{"formula": "molybdenum (Mo)", "sg": "Im-3m", "case": "W_Mo–F_Mo pair (with F off-center), 108-site supercell, pair separation 4.29 Å, lattice-site separation 5.23 Å, 1 common host neighbor, F coordinated by 5 Mo", "xc": "PBEsol on rescaled r2SCAN geometries", "remark": "the same calculation in r2SCAN missed its lab check on indium's pairs in Cu and Ag; may include binding to the vacancy beside F", "E_bind (> 0 attractive, < 0 repulsive) [eV]": 0.003}